When Mg3Sb2 (P-3m1) is measured, the density is 4 g/cm³ (hexagonal).
Q: What does r2SCAN meta-GGA give for α-magnesium antimonide?
A: The density is 4.02 g/cm³, the energy above competing phases is 21 meV/atom and the cohesive energy is 2.54 eV/atom.

Q: What does r2SCAN+rVV10 give for the GeTe₂Zn(011̄3) surface (P3m1)?
A: The surface energy is 0.47 J/m2.

Task: estimate the HSE06 with spin-orbit coupling result for CaSnTe₂ (Fd3̄m).
Answer: theoretical band gap 1.90 eV

Task: estimate the DD-RSH-CAM with spin-orbit coupling result for BiBO3 (P21/c).
Answer: theoretical excess of the least direct gap over the band gap by DD-RSH-CAM 0.04 eV